VW2 (Fmmm), ε_biax = -1.6% in the (001) plane by PBEsol -> maximum first-shell W–neighbour separation r_max 3.153 angstrom, strain along the (001) plane normal 1.530 %
W2AlN3 (Immm), pressurized to 4 GPa by PBEsol -> maximum first-shell W–neighbour separation r_max 2.255 angstrom, volume change -1.119 %
TaWSSe3 (Pm), +3% uniaxial strain along [100] by r2SCAN+D3(BJ) -> maximum first-shell W–neighbour separation r_max 2.585 angstrom, average strain perpendicular to the loading direction -0.535 %
W4Se5Te3 (Cm), +2.4% biaxial strain in the (100) plane by PBE+D3(BJ) -> maximum first-shell W–neighbour separation r_max 2.739 angstrom, strain along the (100) plane normal -0.987 %
W4Mo3 (C2/m), +1.5% uniaxial deformation along [001] by PBEsol -> maximum first-shell W–neighbour separation r_max 2.757 angstrom, average strain perpendicular to the loading direction -0.453 %
ordered W0.75Mo0.25Si2 (C2/m), pressurized to 2 GPa by PBEsol -> maximum first-shell W–neighbour separation r_max 2.614 angstrom, volume change -0.854 %
W2Mo2Ge3Si5 (Pm), +1% uniaxial deformation along [010] by PBEsol -> maximum first-shell W–neighbour separation r_max 2.709 angstrom, average strain perpendicular to the loading direction -0.142 %
TaW2MoS8 (Pmm2) by PBE+D3(BJ) -> maximum first-shell W–neighbour separation r_max 2.413 angstrom
VW3Ge4Si4 (Imm2), pressurized to 7.5 GPa by PBE -> maximum first-shell W–neighbour separation r_max 2.732 angstrom, volume change -3.667 %
ordered W0.5Mo0.5Si2 (Cmmm) by LDA -> maximum first-shell W–neighbour separation r_max 2.605 angstrom
W5Mo2 (Fmmm), +1.2% uniaxial deformation along [010] by r2SCAN -> maximum first-shell W–neighbour separation r_max 2.760 angstrom, average strain perpendicular to the loading direction -0.340 %
W2Ag (Fmmm), +1.5% uniaxial deformation along [100] by PBE -> maximum first-shell W–neighbour separation r_max 3.253 angstrom, average strain perpendicular to the loading direction -0.657 %
W3MoGeSi7 (Imm2), ε_biax = +1.2% in the (001) plane by PBEsol -> maximum first-shell W–neighbour separation r_max 2.672 angstrom, strain along the (001) plane normal -0.418 %
W3MoS8 (Pmm2) by PBE+D3(BJ) -> maximum first-shell W–neighbour separation r_max 2.407 angstrom
NbWAsP3 (Cm), pressurized to 4 GPa by PBEsol -> maximum first-shell W–neighbour separation r_max 2.666 angstrom, volume change -2.165 %
PbWS2Se2 (P2/m), -1.6% uniaxial strain along [001] by rev-vdW-DF2 -> maximum first-shell W–neighbour separation r_max 2.510 angstrom, average strain perpendicular to the loading direction 0.636 %